{"formula": "3C-SiC", "sg": "F-43m", "case": "Rh(Si), in its lowest form at each charge", "xc": "DD-r²SCAN", "remark": "not checked against measurements", "Ω_rel at q = 0 [Å³]": 5.2, "minimum dE_f/dε over defect orientations for biaxial tensile strain in the (001) plane, charge state 0 [meV/%]": -111, "biaxial strain coefficient of the defect formation energy ((001) plane, tensile positive), highest value over all orientations, charge state 0 [meV/%]": -83, "lowest slope of formation energy vs. tensile strain among defect orientations, uniaxial stress along [110], charge 0 [meV/%]": -59, "dE_f/dε for uniaxial stress ∥ [110] (ε > 0 in tension, q = 0, max. over orientations) [meV/%]": -44}
{"formula": "monoclinic HfO2", "sg": "P21/c", "case": "Hg on Hf's site, in its lowest form at each charge", "xc": "DD-r²SCAN", "remark": "not checked against measurements", "relaxation volume of the defect with charge -2, electron chemical potential at the VBM [Å³]": 11.2, "relaxation volume ΔV_rel of the -2 charge state, Fermi energy at the conduction band edge [Å³]": 8.7, "strain derivative of the defect formation energy, dE_f/dε, for biaxial tension in the (001) plane, q = -2, E_F at the VBM [meV/%]": -242, "strain derivative of the defect formation energy under uniaxial tension along [100], charge state -2, Fermi level at the VBM [meV/%]": -135}
{"formula": "cubic CaF2", "case": "H(i)–O(F) pair, in its lowest form at each charge", "xc": "HSE", "remark": "the pair may not be bound; an unsure charge correction; not checked against measurements", "relaxation volume of the defect with charge +2, electron chemical potential at the VBM [Å³]": 17.7, "relaxation volume ΔV_rel of the +2 charge state, Fermi energy at the conduction band edge [Å³]": 42.1}
{"formula": "indium gallium zinc oxide InGaZnO4", "sg": "P2/m", "case": "Na(i), with its cations ordered, in the lowest form on its migration path", "xc": "HSE", "remark": "a rival form or path lies close; not checked against measurements", "relaxation volume of the defect with charge +1, electron chemical potential at the VBM [Å³]": 10.7, "relaxation volume ΔV_rel of the +1 charge state, Fermi energy at the conduction band edge [Å³]": 14.4}
{"formula": "alpha-GaN", "case": "F(N)–Al(Ga) pair, in its lowest form at each charge", "xc": "r²SCAN", "remark": "not checked against measurements", "relaxation volume of the defect with charge +2, electron chemical potential at the VBM [Å³]": 5.7, "relaxation volume ΔV_rel of the +2 charge state, Fermi energy at the conduction band edge [Å³]": 17.1, "strain derivative of the defect formation energy, dE_f/dε, for biaxial tension in the (001) plane, q = +2, E_F at the VBM [meV/%]": -173, "strain sensitivity of the defect formation energy under [100] uniaxial tensile stress, signed minimum over orientations (q = +2, Fermi level at VBM) [meV/%]": -61, "formation energy change per unit tensile strain under [100] uniaxial stress, highest value over orientations, q = +2, E_F at the valence band maximum [meV/%]": -57}
{"formula": "rutile SnO2", "sg": "P42/mnm", "case": "N on O's site next to interstitial H, in its lowest form at each charge", "xc": "r²SCAN", "remark": "not checked against measurements", "Ω_rel at q = 0 [Å³]": 3.7, "biaxial strain coefficient of the formation energy, (001) plane, tensile strain positive, charge state q = 0 [meV/%]": -68, "lowest slope of formation energy vs. tensile strain among defect orientations, uniaxial stress along [100], charge 0 [meV/%]": -40, "dE_f/dε for uniaxial stress ∥ [100] (ε > 0 in tension, q = 0, max. over orientations) [meV/%]": 13}
{"formula": "alpha-Al2O3", "sg": "R-3c", "case": "Fe(Al), in its lowest form at each charge", "xc": "DD-r²SCAN", "remark": "not checked against measurements", "relaxation volume of the defect with charge +1, electron chemical potential at the VBM [Å³]": 0.4, "relaxation volume ΔV_rel of the +1 charge state, Fermi energy at the conduction band edge [Å³]": 8.5}
{"formula": "monoclinic ZrO2", "sg": "P21/c", "case": "H(i)–F(O) pair, in its lowest form at each charge", "xc": "HSE", "remark": "the pair may not be bound; not checked against measurements", "relaxation volume of the defect with charge +2, electron chemical potential at the VBM [Å³]": 1.7, "relaxation volume ΔV_rel of the +2 charge state, Fermi energy at the conduction band edge [Å³]": 0.6, "strain derivative of the defect formation energy, dE_f/dε, for biaxial tension in the (001) plane, q = +2, E_F at the VBM [meV/%]": -10, "strain derivative of the defect formation energy under uniaxial tension along [100], charge state +2, Fermi level at the VBM [meV/%]": 45}
{"formula": "FeSi-type CoSi", "case": "vanadium at the Co position", "xc": "GGA-PBEsol", "remark": "not checked against measurements", "relaxation volume [Å³]": 6.2, "site-projected magnetic moment at the solute, μ_solute [μB]": 0.9, "defect-induced change in total magnetic moment [μB]": 2.4, "formation energy sensitivity to equibiaxial tensile strain in the (001) plane, ∂E_form/∂ε [meV/%]": -113, "formation energy change per unit tensile strain under [100] uniaxial stress [meV/%]": -41}
{"formula": "Mo", "sg": "Im-3m", "case": "Be on Mo's site", "xc": "r²SCAN", "remark": "the same calculation in PBEsol missed its lab check", "relaxation volume [Å³]": -5.0, "formation energy sensitivity to equibiaxial tensile strain in the (110) plane, ∂E_form/∂ε [meV/%]": 95, "formation energy change per unit tensile strain under [100] uniaxial stress [meV/%]": 43}
{"formula": "β-Ga2O3", "case": "Pt(i), in the lowest form on its migration path", "xc": "GGA-PBEsol", "remark": "a rival form or path lies close; not checked against measurements", "relaxation volume of the defect with charge +2, electron chemical potential at the VBM [Å³]": 18.4, "relaxation volume ΔV_rel of the +2 charge state, Fermi energy at the conduction band edge [Å³]": 33.0}
{"formula": "B2 AlNi", "case": "Ti(Al)", "xc": "r²SCAN", "remark": "not checked against measurements", "relaxation volume [Å³]": 3.4, "formation energy sensitivity to equibiaxial tensile strain in the (001) plane, ∂E_form/∂ε [meV/%]": -27, "formation energy change per unit tensile strain under [100] uniaxial stress [meV/%]": -8}
{"formula": "HfZrO4", "sg": "Pc", "case": "W on Hf's site next to a vacancy of Zr, an ordered alloy, in its lowest form at each charge", "xc": "HSE", "remark": "not checked against measurements", "relaxation volume of the defect with charge -3, electron chemical potential at the VBM [Å³]": 5.9, "relaxation volume ΔV_rel of the -3 charge state, Fermi energy at the conduction band edge [Å³]": 0.6}
{"formula": "zirconium carbide ZrC", "sg": "Fm-3m", "case": "bound H–vacancy pair, with the vacancy on the C site,, H next to 6 Zr", "xc": "r²SCAN", "remark": "rough, from a coarse k-mesh", "relaxation volume [Å³]": 1.0}
{"formula": "MoSi2", "sg": "I4/mmm", "case": "Nb on Si's site", "xc": "r²SCAN", "Ω_rel (supercell size: 225 sites) [Å³]": 9.1, "d_min(defect–Mo) [Å]": 2.64, "Bader charge of the Nb defect atom [e]": 1.01}
{"formula": "c-Si", "case": "Rh(Si), in its lowest form at each charge", "xc": "r²SCAN", "relaxation volume of the defect with charge +1, electron chemical potential at the VBM [Å³]": -3.1, "relaxation volume ΔV_rel of the +1 charge state, Fermi energy at the conduction band edge [Å³]": -5.9, "strain derivative of the defect formation energy, dE_f/dε, for biaxial tension in the (001) plane, q = +1, E_F at the VBM [meV/%]": 24, "strain derivative of the defect formation energy under uniaxial tension along [110], charge state +1, Fermi level at the VBM [meV/%]": 11}